PBEsol at r2SCAN's lattice gives N$_{O}$–W$_{In}$ in bixbyite In$_{2}$O$_{3}$ (space group #206) (defect charge +2, C1 point symmetry) a N-W bond distance at the defect site of 1.811 Å.